Compound & Space group & System & Theory & Longitudinal elastic modulus (AMSET input) [GPa] \\
\hline
α-SnS & Pnma & temperature: 300, carriers: holes, doping: 19 & strained cells' stresses (r2SCAN+rVV10) & 62 \\
trigonal Ag$_{2}$GaAlO$_{4}$ & P$\bar{3}$m1, trigonal & temperature: 300, carriers: holes, doping: 19 & r²SCAN & 240 \\
2H-tungsten diselenide & - & temperature: 300, carriers: holes, doping: 19 & strained cells' stresses (r2SCAN+rVV10) & 103 \\
monoclinic PSe & P2$_{1}$/c, monoclinic & temperature: 300, carriers: electrons, doping: 19 & strained cells' stresses (r2SCAN+rVV10) & 24 \\
CdZn2Se3 & Cc & temperature: 300, carriers: electrons, doping: 19 & strained cells' stresses (r2SCAN+rVV10) & 94 \\
trigonal InSiS$_{3}$ & P$\bar{3}$1m, trigonal & temperature: 300, carriers: electrons, doping: 19 & strained cells' stresses (r2SCAN+rVV10) & 63 \\
rhombohedral ZnAlAsSe & R3m, rhombohedral & temperature: 300, carriers: electrons, doping: 19 & r²SCAN & 120 \\